| Compound | Space group | Functional | Modulus of rigidity (G) [GPa] | Modulus of elasticity [GPa] |
|---|---|---|---|---|
| BeLa<sub>2</sub>B<sub>7</sub> | P4bm | r²SCAN | 134 | 310 |